Experimentally, CaCO3 (R-3c) has a static permittivity of 8 (calcite).
Q: What does GGA-PBEsol give for calcite (CaCO₃)?
A: The static dielectric constant is 9.

Task: estimate the GGA-PBE result for a (110)-oriented surface of rock-salt HfC in #225 (19.4 Å film).
Answer: density of states within about 0.2 eV of the Fermi level 0.253 states/eV per atom

Q: What does PBE+D3(BJ) give for a sheet of monoclinic InSe in C2/m (1 layer)?
A: The formation energy is -0.3 eV/atom.

Task: estimate the r²SCAN+D3(BJ) result for a two-dimensional (2D) nanosheet of cadmium tin sulfide CdSnS₂ in #160 (3 layers) (remark: doubtful).
Answer: electron affinity 6.1 eV

Q: What does DFT-LDA give for Ca_Li in ordered Na₀.₅Li₀.₅C in #44 (1 in 8) (remark: doubtful: it includes the strain energy of another functional's geometry)?
A: The substitution energy is 0.3 eV.

Q: What does SevenNet-l3i5 (machine-learned potential) give for a two-dimensional (2D) nanosheet of molybdenum telluride MoTe₂ in #11 (1 layer) (remark: doubtful: it includes the strain energy of another functional's geometry)?
A: The formation energy is -0.3 eV/atom.

Q: What does PBE0@PBE give for a (11-20)-oriented surface of MgZnSSe in #156 (7.9 Å film)?
A: The theoretical smallest direct gap is 4.416 eV.

Task: estimate the PET-OMat-S (machine-learned potential) result for a neutral Nb vacancy (site 2 of 3) in Hf2Nb3WN6 in P3m1 (48-atom cell, from the pure elements).
Answer: formation energy 0.8 eV

Q: What does PET-MAD-S 1.6 (machine-learned potential) give for a (010)-oriented surface of yttrium scandium nitride YSc₅N₆ in #65 (6.8 Å film)?
A: The surface energy is 1.6 J/m2.

Task: estimate the GGA-PBE result for a (010)-oriented surface of yttrium vanadium silicide YVSi₂ in #26 (16.1 Å film).
Answer: work function 3.2 eV

Task: estimate the DFT-LDA result for Ag₃SbO₄ in #218.
Answer: volume 14 Å³/atom

Task: estimate the PBE+D3(BJ) result for the (11-20) surface of HgZnBiBr in P3m1 (7.0 Å film).
Answer: electron affinity 4.1 eV

Q: What does r2SCAN meta-GGA give for a (110)-oriented surface of zinc-blende TaC (5.0 Å film) (remark: doubtful)?
A: The density of states within about 0.2 eV of the Fermi level is 0.263 states/eV per atom.

Q: What does GGA-PBEsol give for a (100)-oriented surface of silver copper chloride AgCu₂Cl₃ in #119 (5.7 Å film)?
A: The mean distance to the nearest neighbour is 2.290 Å, the distance between the film's outermost nuclei is 4.506 Å and the shortest distance between two atoms is 2.167 Å.

Q: What does GGA-PBEsol give for the (001) surface of TaMo2 in Cmcm (9.0 Å film)?
A: The mean distance to the nearest neighbour is 2.677 Å, the distance between the film's outermost nuclei is 6.647 Å and the shortest distance between two atoms is 2.648 Å.

Q: What does PET-OMAD-S (machine-learned potential) give for Hg_Ag (site 1 of 2) in Ag₃AsSe₄ in #121 (1 in 12)?
A: The substitution energy is -0.2 eV.

Experiment gives MgF2 (P42/mnm) a = 4.621 Å (tetragonal) and a density of 3.13 g/cm³ (given as specific gravity).
Task: estimate the GGA-PBE result for rutile-type MgF₂.
Answer: lattice constant a 4.697 Å, lattice constant c 3.094 Å, density 3.031 g/cm³, mean distance to the nearest neighbour 2.016 Å and mean distance from Mg to its 6 nearest neighbours 2.021 Å

Task: estimate the AM05 result for Ti₂N₂O in #36.
Answer: theoretical band gap 2.1 eV

Task: estimate the GGA-PBEsol result for the yttrium scandium indium nitride YSc₂InN₄ in #139.
Answer: formation energy -1.4 eV/atom

Task: estimate the HSE06 hybrid DFT result for a two-dimensional (2D) nanosheet of TiSSe.
Answer: theoretical band gap 1.3 eV

Q: What does GGA-PBE give for the (100) surface of Au3In in Pmmn (7.1 Å film) (remark: doubtful: the k-mesh, or the interpolation on it, may be too coarse)?
A: The density of states within about 0.2 eV of the Fermi level is 0.388 states/eV per atom.

Q: What does GFN1-xTB (tight binding) give for Ga substituting for Si (site 3 of 10) in Ge2Si5 in R3m (1 in 30)?
A: The theoretical widest gap near the Fermi level is 0.238 eV and the theoretical gap between filled and empty levels is 0.000 eV.

Q: What does GGA-PBEsol give for In₆PSb₅ in #164 (remark: doubtful: it includes the strain energy of another functional's geometry)?
A: The formation energy is 0.0 eV/atom.

Task: estimate the MS2 result for a (11-20)-oriented surface of Mn-Bi compound MnBi in #194 (6.3 Å film).
Answer: work function 4.2 eV

Task: estimate the RPBE result for a (111)-oriented surface of vacancy-ordered double perovskite Cs₂SnBr₆ (6.2 Å film).
Answer: ionization energy 6.1 eV

Q: What does PET-MAD-S 1.6 (machine-learned potential) give for ordered Ta₀.₅Nb₀.₅Ru in #123?
A: The elastic constant C44 is 33.73 GPa, the Poisson's ratio (Hill average) is 0.383, the longitudinal speed of sound in a polycrystal is 4.580 km/s, the transverse speed of sound in a polycrystal is 1.998 km/s and the elastic Debye temperature is 267.0 K.

Task: estimate the r²SCAN+rVV10 result for a (001)-oriented surface of B20 RuGe (7.2 Å film).
Answer: work function 4.7 eV

Task: estimate the GGA-PBE result for a (11-20)-oriented surface of PbSiGe₂ in #160 (8.5 Å film) (remark: doubtful).
Answer: density of states within about 0.2 eV of the Fermi level 0.237 states/eV per atom

Q: What does GGA-PBE give for Li₈SO₃ in #221?
A: The highest zone-centre vibration of the computed cell is 723.3 cm⁻¹.

Task: estimate the PBE+D3(BJ) result for the (11-20) surface of α-LiAlO2 in R-3m (11.2 Å film).
Answer: electron affinity 2.1 eV

Task: estimate the PBE+D3(BJ) result for Vac_Pt× (site 2 of 3) in TaPt₃SSe₇ in #156 (36-atom cell).
Answer: mean outward shift of the defect site's first shell of neighbours 0.004 Å and largest shift of a host atom 0.093 Å

Task: estimate the GGA-PBE result for Hᵢ× in Ag-Ga compound AgGa₂ in #123 (24-atom cell, Ga-rich).
Answer: formation energy 0.8 eV